Computed values

Within r²SCAN, MgY3N [Pm-3m] is found to have an E_f of -0.87 eV atom⁻¹.
monoclinic Ga2AlP2N [Cm, monoclinic] was studied in PET-OMAD-S (machine-learned potential), where its E_f equals -0.46 eV atom⁻¹.
monoclinic HfV4 [C2/m, monoclinic] was studied in MACE-MPA-0 (machine-learned potential) (remark: doubtful: it relaxed to a cell whose proportions differ from the given one's by over 8%), where its E_f equals 0.13 eV atom⁻¹.
Within PET-OMAD-S+D3(BJ) (machine-learned potential), Li4HCl2Br [P2/m] is found to have an E_f of -1.48 eV atom⁻¹.